Calculated properties

rev-vdW-DF2//r²SCAN+rVV10 run on fluorinated (-111)-oriented slab of monoclinic ZrO2 with 18.0 × 10¹⁴ fluorine atoms per cm², reaction Zr(hfac)3* + F* → Zr vacancy + ZrF(hfac)3(g) at a top Zr atom (originally bonded to 6 F; already out on the surface, 6.4 Å from its lattice site), in a rebuilt form of the surface, 1.33 nm² cell (remark: not checked against measurements; crowded by its periodic images; the surface has many rebuilt forms, and lower ones may exist; the surface is metastable, as it has a lower form) finished: energy change on desorption of the etch product = 2.36 eV
r2SCAN run on 4H-silicon carbide, Si–Ti defect pair (Si(C)–Ti(Si)), in its lowest form at each charge (remark: not checked against measurements) finished: minimum principal component of the elastic dipole tensor, charge state +1, Fermi level at the valence band maximum (positive for expansion) = 5.1 eV, intermediate principal value of the force dipole tensor (elastic dipole, positive for dilation of the crystal) in the +1 charge state, EF at the valence band top = 36.5 eV, largest principal elastic dipole component, q = +1, Fermi level referenced to and set at the VBM (positive sign for lattice dilation) = 36.5 eV
r²SCAN+rVV10 run on As2Se3 (amorphous), reaction As-Se + H2 → As-H + H-Se of one molecule with one As-Se bond, at one 2.42 Å bond picked as typical, with the attacked As bonded to 3 Se, and the leaving Se to 2 As at an angle of 91° to the bond (remark: barely checked against measurements; a learned potential made the glass; probably about 0.2 eV too low, to judge by coupled cluster on molecules; the attacked bond doesn't fully break) finished: energy of the transition state with respect to the separated reactants (free molecule and glass) = 1.75 eV, activation energy relative to the molecule's lowest-energy state next to the bond = 1.68 eV
r²SCAN on HSE06 geometries run on hexagonal La2O3 (P-3m1), Sb on La's site, charge +1, spin 1/2, about C3v symmetry, nucleus: La with 7 O at 2.40 to 2.75 Å, 5.65 Å from the atom with the most spin, mean of 3 alike (remark: this charge is never the stable one) finished: spin-up minus spin-down electron count in the atom's Voronoi cell = 0.002 electrons
DD-r²SCAN run on wurtzite aluminum nitride (P6_3mc), Ir-for-Al substitution, net spin 1 μB at charge -3 and 0 μB at charge -4 (remark: an unsure charge correction; such values missed their lab check) finished: relaxation energy in charge state -3, from the equilibrium geometry of charge state -4 = 0.86 eV, electron–phonon coupling strength (Huang–Rhys factor) in charge state -3, from the geometry of charge state -4 = 40, effective phonon energy at charge -3, -3/-4 configuration coordinate = 17 meV, relaxation energy in charge state -4, from the equilibrium geometry of charge state -3 = 0.92 eV, electron–phonon coupling strength (Huang–Rhys factor) in charge state -4, from the geometry of charge state -3 = 35, effective phonon energy at charge -4, -3/-4 configuration coordinate = 22 meV
LAK on r²SCAN geometries run on α-Ga2O3 (R-3c) with a 3.12% W fraction on the Ga sublattice (1.3×10²¹ cm⁻³), periodic array of neutral dopants, at the undoped r2SCAN lattice, site symmetry 3, no spin-orbit coupling (remark: not checked against measurements) finished: calculated average majority-spin in-gap impurity band energy relative to the VBM = 3.61 eV, calculated in-gap impurity band minimum above the VBM (majority spin) = 3.56 eV, calculated top of the majority-spin in-gap impurity band relative to the VBM = 3.70 eV, degree of filling of the spin-majority impurity band in the forbidden gap = 100 %, W character of the majority-spin in-gap impurity band = 78 %, weight on the first coordination shell of W of the majority-spin impurity band (IB) within the bandgap = 12 %
PW6B95-D3(BJ)//ωB97X-D3(BJ) run on the gas-phase reaction Hf(MeCp)2(CH3)2 + SiF(OH)(OSiH3)2 → Hf(OSiF(OSiH3)2)(MeCp)2(CH3) + CH4, second reactant: a molecular model of a silanol beside a fluoride; surface modeled: silica (remark: not checked against measurements) finished: ΔHr(T = 298 K) = -224.6 kJ mol⁻¹
HSE06 ΔSCF on r²SCAN geometries run on zinc blende gallium arsenide, Ca-for-Ga substitution, charge -1, atom: As with 3 Ga at 2.40 Å and 1 Ca at 2.73 Å, 2.7 Å from the defect (remark: such values missed their lab check; one k-point can split like atoms by about 0.3 eV) finished: As 3d core-level binding energy shift from the defect-free crystal = -0.88 eV
r²SCAN+rVV10 run on hydroxylated bixbyite In2O3(111) with 3.4 bridging OH/nm², reaction O-ZnMe* + H2O → O-Zn(OH)* + CH4 (co-reactant's ligand exchange; following O-H* + ZnMe2 → O-ZnMe* + CH4; the grafted Zn is bonded to one O and one OH of the surface), 1.78 nm² cell finished: interatomic distance of the newly created Zn-O bond in the reaction product = 1.89 Å
PBEsol run on Ni substituting for Al at the (112)[1-10] symmetric tilt grain boundary in θ-CuAl2, one solute atom per 0.83 nm² (remark: not checked against measurements) finished: ΔE_seg for the lowest-energy segregation site, bulk CuAl2 substitutional reference (negative = attractive) = -1.00 eV
r2SCAN run on S substituting for Ni at the metastable form of the coincidence interface of Si-terminated NiSi2(111) with N-terminated TiN(111), substituting for Ni 1.7 Å from the interface plane, one solute atom per 0.88 nm², matched at 7:12 surface cells, rotated by 10.9°, TiN strained by -2.8% and -2.8% (remark: not checked against measurements; an idealized interface, with no sites tried inside the TiN; the clean interface may be only metastable) finished: segregation energy from substitutional solution in the NiSi2 bulk (negative when the solute is bound) = -3.19 eV
PW6B95-D3(BJ)//ωB97X-D3(BJ) run on gas-phase proton-transfer reaction SiF4 + (CH3)2NNH2 → SiF3NHN(CH3)2 + HF finished: ΔHr(T = 298 K) = 64.6 kJ mol⁻¹
HSE06 ΔSCF on r²SCAN geometries run on amorphous indium zinc oxide with an atomic In:Zn ratio of 2:1, hydroxyl's O at interstitial H (charge -1; with two electrons trapped on metals) (remark: a learned potential made the glass; without the cell's charged background, about 0.2 eV higher per unit of positive charge; most sites may ionize in a larger cell; some sites aren't minima in HSE06; most sites include a lasting rearrangement of the glass; most sites are probably less stable than at charge +1) finished: mean O 1s binding-energy shift of the 3 sites coordinated by 1 In and 1 Zn, referenced to the mean for O in the defect-free film = 0.83 eV, mean O 1s binding-energy shift of the 9 sites coordinated by 1 In and 2 Zn, referenced to the mean for O in the defect-free film = 1.18 eV
binary-encounter-Bethe (BEB) theory on G0W0 levels//ωB97X-D3(BJ) run on gaseous Se(NEtMe)2, name: bis(ethylmethylamido)selenium (remark: not checked against measurements) finished: total cross section for ionization by electron impact at 70 eV = 27.6 Å², total cross section for ionization by electron impact at 100 eV = 26.6 Å², total cross section for ionization by electron impact at 200 eV = 20.8 Å², total cross section for ionization by electron impact at 500 eV = 12.0 Å², total cross section for ionization by electron impact at 1000 eV = 7.25 Å²
harmonic transition-state theory on r²SCAN+rVV10//rev-vdW-DF2 run on SiHCl3* → SiCl3* + H* step on CsCl-type RuSi(110) with Ru/Si termination and a CO precoverage of 6.2 nm⁻², 0.97 nm² cell (remark: the same calculation in rev-vdW-DF2 missed its lab check on clean surfaces' barriers; DFT didn't follow the whole path; may be too fast, as any rise to the separated fragments isn't counted) finished: log10 of the forward rate constant in s⁻¹ at 200 °C = 9.0, log10 of the forward rate constant in s⁻¹ at 300 °C = 9.4, log10 of the forward rate constant in s⁻¹ at 400 °C = 9.8, log₁₀ of the reaction probability per gas-surface collision at 300 °C, without blocking by the layer = -1.2
r2SCAN run on cubic tantalum carbide (Fm-3m), freestanding 0.79-nm-diameter nanowire oriented along the [110] direction, 14 atoms per repeat, as Ta7C7, 300 K, current along the wire (remark: not checked against measurements; magnetic here, unlike the bulk, perhaps spuriously; functionals differ widely on its moments; another spin state competes) finished: Sharvin conductance = 3.00 G₀, G_ballistic/A = 0.471 ×10¹⁵ S/m², per-area ballistic conductance ratio (G/A)/(G/A)_bulk = 0.438, conductivity normalised by its bulk value at the same constant τ = 0.166, G↑/(G↑ + G↓) in the ballistic limit (↑ = majority spin) = 67 %
PBEsol run on bare Cu(111), band of the C-O stretch of CO bonded to Mo (the lower in wavenumber of 2 such; 4 modes per cell) at the reacting site after the step Mo(CO)6 → Mo(CO)5* + CO*, 0.9 nm² cell (remark: such values missed their lab check in r2SCAN+rVV10; the product may have lower forms) finished: intensity-weighted mean harmonic frequency = 1986 cm-1
PBEsol on HSE06 geometries run on rutile germanium dioxide (P4_2/mnm), Mo-for-Ge substitution, charge 0, spin 1, about D2h symmetry, nucleus: O with 2 Ge at 1.87 Å and 1 Mo at 1.97 Å, 1.97 Å from the atom with the most spin, mean of 2 alike finished: isotropic part of the ¹⁷O hyperfine tensor = 4.37 MHz, ¹⁷O anisotropic HFCC A_aniso (A∥ = A_iso + 2A_aniso) = 1.43 MHz, ¹⁷O quadrupole coupling constant = 4.68 MHz, spin-up minus spin-down electron count in the atom's Voronoi cell = 0.022 electrons
r2SCAN run on an O vacancy near the interface of amorphous Al2O3 on β-Ga2O3(-201), 6.0 Å into the β-Ga2O3 from interface 2, total charge +1, reaction: H in the O vacancy → the vacancy + H on a nearby anion (remark: one path at one site in one model; only H's modes are counted; not checked against measurements) finished: ZPE correction to the forward barrier (H) = -0.050 eV, ZPE correction to Ea,fwd with D in place of H = -0.036 eV, ZPVE correction to the reverse reaction barrier with H = -0.159 eV, ΔZPE of the reverse barrier with deuterium = -0.112 eV, reaction-energy shift from zero-point motion for ¹H = 0.109 eV, ΔE_ZPE (reaction, D) = 0.077 eV
r²SCAN on HSE06 geometries run on baddeleyite (zirconia), Ni-for-Zr substitution, charge +2, spin 1, about C1 symmetry, nucleus: O with 1 Ni at 1.92 Å and 2 Zr at 2.38 to 2.55 Å, with the most spin (remark: a lower, rearranged state exists) finished: ¹⁷O quadrupole coupling constant = -11.1 MHz, spin-up minus spin-down electron count in the atom's Voronoi cell = 0.897 electrons
r²SCAN+rVV10//rev-vdW-DF2 run on the reaction Ru(acac)2(CO)2* → Ru(acac)2(CO)* + CO* on Al-terminated RuAl(100) precovered with 2.5 CH3 per nm², 1.61 nm² cell, acac: acetylacetonate (remark: the same calculation in rev-vdW-DF2 missed its lab check on clean surfaces' barriers; the clean surface was searched harder than the layer; it binds differently on the clean surface) finished: change in transition-state energy from the clean surface, with both energies relative to the gas = -1.41 eV
DD-r²SCAN run on c-silicon, Ir substitutional, net spin 1 μB at charge 0 and 0 μB at charge -1 (remark: such barriers missed their lab check, and real ones can be far lower) finished: activation barrier for capture of an electron at charge 0, Marcus model = 0.00 eV, Marcus hole-capture barrier, q = -1 = 1.10 eV
ωB97X-D3(BJ) run on gas-phase abstraction pathway from Al(CH3)2Cl + Br to Al(CH2)(CH3)Cl + HBr finished: molar activation entropy from infinitely separated reactants along the doublet reaction path at 1 bar and 298 K = -113.2 J/(mol K), zero-point energy correction to the activation enthalpy from separated reactants (doublet pathway) = -14.8 kJ mol⁻¹
r²SCAN molecular dynamics run on (110)-oriented aluminum with 17.8 × 10¹⁴ fluorine atoms/cm² added to its bare surface, recoil ejection of F from the surface, kick along the outward normal to the F atom, which has 2 F-Al bonds to the surface and is outermost, 0.90 nm² cell at 0 K, one trajectory after a recoil of 10.02 eV (remark: the fragment may still share charge with the slab where its flight was stopped) finished: potential energy change at 5.48 fs = 1.47 eV, potential energy change at 11.65 fs = 3.66 eV, potential energy change at 17.64 fs = 5.07 eV, potential energy change at 26.08 fs = 6.22 eV, potential energy change at 36.04 fs = 6.96 eV, potential energy change at 45.6 fs = 7.28 eV
HSE06 on r²SCAN+rVV10 geometries run on layered hexagonal AlN co-doped with 4.17 cat% Sr and 4.17 cat% Hf, held flat, stress-free, one quasi-random Al44Sr2Hf2N48 cell (remark: this method missed its lab check) finished: calculated band gap (counting any defect levels) = 3.86 eV
r2SCAN run on non-crystalline In–Ga–Zn oxide with [In]:[Ga]:[Zn] = 5:1:3, Zn atom (bonded to 5 O at 2.00 to 2.17 Å), defect-free, quenched sample 5 (remark: such values missed their lab check; a learned potential made the glass) finished: ⁶⁷Zn C_Q = -21.1 MHz, quadrupolar asymmetry = 0.85
LDA on r²SCAN+rVV10 geometries run on a shorted capacitor of polar (Pca21) Hf0.5Zr0.5O2 (001) between Si-ended CoSi2(001) electrodes, 8 cation planes thick, ordered alloy, fluorite-type CoSi2 strained to fit the film, abrupt single-domain model, polarization counted from cubic fluorite (remark: the same calculation in r2SCAN+rVV10 missed its lab check; the electrode is strained by up to 5.1%; includes any change in the interface's bonding) finished: electron barrier with polarization pointing away from the electrode minus that with it pointing toward the electrode = 0.00 eV
PBEsol on HSE06 geometries run on wurtzite gallium nitride (P6_3mc), As–Li defect pair (As(N)–Li(Ga)), charge -1, spin 1/2, about C3v symmetry, nucleus: N with 4 Ga at 1.94 to 1.96 Å, 3.46 Å from the atom with the most spin, mean of 3 alike finished: ¹⁴N isotropic hyperfine coupling constant = 5.33 MHz, ¹⁴N dipolar HFCC A_dip (A∥ = A_iso + 2A_dip) = 1.71 MHz, ¹⁴N nuclear quadrupole coupling constant = 0.29 MHz, spin-up minus spin-down electron count in the atom's Voronoi cell = 0.034 electrons
harmonic transition-state theory on optB88-vdW//rev-vdW-DF2 run on the reaction MoO2Cl2* → MoO2Cl* + Cl* on Mo(321) precovered with 16.2 B per nm², 1.11 nm² cell (remark: the same calculation in rev-vdW-DF2 missed its lab check on clean surfaces' barriers; the barrier may be far too high, as the path may not begin at the reactant's lowest pose; the search may have missed a lower arrangement of the layer; may be too fast, as any rise to the separated fragments isn't counted) finished: log10 of the reaction probability per gas-surface collision at 300 °C = 0.0
PBEsol on r²SCAN+rVV10 geometries run on a shorted capacitor of polar (Pca21) Hf0.5Zr0.5O2 (001) between W(110) electrodes, 8 cation planes thick, ordered alloy, bcc W strained to fit the film, abrupt single-domain model, polarization counted from cubic fluorite, with V in place of all the outermost cations and 1/2 O added for each outermost cation at its top interface, polarized toward the top interface (remark: not checked against measurements; sensitive to spin) finished: normal component of the electric field within the film (negative if directed against the polarisation) = 4.9 MV/cm
r2SCAN run on Cu substituting for Si at the coincidence interface of B20 CoSi(001) with Ta-terminated WC-type TaN(0001), substituting for Si 3.1 Å from the interface plane, one solute atom per 1.54 nm², matched at 8:21 surface cells, rotated by 0°, TaN strained by -0.5% and -1.5% (remark: not checked against measurements; an idealized interface, with no sites tried inside the TaN; r2SCAN probably overstates its magnetism; the host has moments that may be an artifact; the interface was relaxed in a higher electronic state) finished: segregation energy from substitutional solution in the CoSi bulk (negative when the solute is bound) = -0.57 eV
HSE06 run on O-site N dopant in amorphous InGaZnO (In/Ga/Zn = 1/1/2), mean over sites (remark: a learned potential made the glass; not checked against measurements, and a related check on crystals missed) finished: energy of reaction of ½N2 with the oxygen vacancy of charge +2 to give a filled site of charge -1 (Fermi level at the bottom of the conduction band, negative if energetically favourable) = -0.18 eV